Calculated properties

## the reaction PF2* → PF* + F* on Ir(111)
r2SCAN+rVV10//rev-vdW-DF2 results
remark: the same calculation in rev-vdW-DF2 missed its lab check
activation barrier from the adsorbed reactant: 1.05 eV

## CH<sub>2</sub>CCH* dissociation into CH<sub>2</sub>C* and CH* on the Al-terminated θ-CuAl<sub>2</sub>(001) surface
rev-vdW-DF2 results
remark: this method missed its lab check
activation barrier from the adsorbed reactant: 1.81 eV

## dissociation of adsorbed Al(N(CH<sub>3</sub>)<sub>2</sub>)I into Al(N(CH<sub>3</sub>)<sub>2</sub>)* and I* on Al-terminated γ-TiAl(110)
RPBE//rev-vdW-DF2 results
remark: the saddle has no imaginary mode on a rigid slab
activation barrier from the adsorbed reactant: 0.79 eV

## O atom transfer from adsorbed MoO<sub>2</sub>Br<sub>2</sub> to the Si-terminated Mo<sub>3</sub>Si(110) surface, leaving MoOBr<sub>2</sub>*
RPBE//rev-vdW-DF2 results
remark: it probably has a faster way to split
activation barrier from the adsorbed reactant: 0.71 eV
energy of the transition state relative to the gas-phase reactant: -0.62 eV

## the reaction CH3CCHC(CH)O* → CH3CCHC(C)O* + H* on Mo(321)
r2SCAN+rVV10//rev-vdW-DF2 results
remark: the same calculation in rev-vdW-DF2 missed its lab check
activation barrier from the adsorbed reactant: 0.36 eV

## bond cleavage in HCOOH* yielding CHOH* and O* on the (0001) facet of Ru after preadsorption of 1.3 C5H4Et per nm², 1.59 nm² cell
RPBE//rev-vdW-DF2 results
activation barrier from the adsorbed reactant: 0.91 eV

## C<sub>2</sub>H<sub>5</sub>* → CH<sub>3</sub>* + CH<sub>2</sub>* on the Si-terminated ZrSi<sub>2</sub>(021) surface (c < a < b)
optB88-vdW//rev-vdW-DF2 results
remark: the same calculation in rev-vdW-DF2 missed its lab check
activation barrier from the adsorbed reactant: 2.24 eV

## surface step cyclo[CH(CH<sub>2</sub>CH<sub>3</sub>)CH<sub>2</sub>CH<sub>2</sub>CH<sub>2</sub>CH<sub>2</sub>]* → cyclo[C(CH<sub>2</sub>CH<sub>3</sub>)CH<sub>2</sub>CH<sub>2</sub>CH<sub>2</sub>CH<sub>2</sub>]* + H* on the Ru/Si-terminated CsCl-type RuSi(110) surface
rev-vdW-DF2 results
remark: this method missed its lab check
activation barrier from the adsorbed reactant: 1.39 eV
energy of the transition state relative to the gas-phase reactant: 0.63 eV

## bond scission step CF3C(O)CHC(CF3)O* → CF<sub>2</sub>C(O)CHC(CF<sub>3</sub>)O* + F* on Cu(111), hfac: hexafluoroacetylacetonate
rev-vdW-DF2 results
remark: this method missed its lab check
activation barrier from the adsorbed reactant: 0.92 eV

## SiCH3* dissociation to CH3* + Si* at the (0001) surface of cobalt
RPBE//rev-vdW-DF2 results
activation barrier from the adsorbed reactant: 1.65 eV

## the reaction Rh(acac)(cod)* → Rh(cod)* + acac* on Rh(111) precovered with 0.6 acac per nm², 1.57 nm² cell, acac: acetylacetonate, cod: 1,5-cyclooctadiene
rev-vdW-DF2 results
remark: this method missed its lab check on clean surfaces' barriers; DFT didn't follow the whole path
activation barrier from the adsorbed reactant: 0.34 eV
energy of the transition state relative to the gas-phase reactant: -2.31 eV

## elementary step TiH(NH<sub>2</sub>)* → Ti(NH<sub>2</sub>)* + H* at the N/Ti-terminated (100) surface of TiN
rev-vdW-DF2 results
remark: this method missed its lab check
activation barrier from the adsorbed reactant: 1.69 eV